Compound & Method & Nearest-neighbour C_ads–Co_surf distance [Å] & Nearest-neighbour C_ads–Si_surf distance [Å] & Largest C-C bond length inside the adsorbate [Å] & C–H bond distance in the adsorbate [Å] \\
\hline
CH$_2$CCC on Co/Si-terminated CoSi$_2$(110) & rev-vdW-DF2 & 1.94 & 1.93 & 1.42 & 1.09 \\